grain boundary diffusion of Si along the Σ5 (310)[001] symmetric tilt grain boundary in fcc Al / DFT (r2SCAN) (remark: this method missed its lab check) / energy difference between substitutional Si and the most stable state of Si there: 0.00 eV / substitutional silicon–aluminum vacancy pair energy relative to the most stable silicon state there: 0.47 eV / energy of interstitial or interstitialcy Si above the most favourable Si configuration there: 0.20 eV
Si diffusion along the bcc W Σ3[1-10](111) STGB / DFT (r2SCAN) (remark: this method missed its lab check) / energy difference between substitutional Si and the most stable state of Si there: 0.29 eV / energy of interstitial or interstitialcy Si above the most favourable Si configuration there: 0.00 eV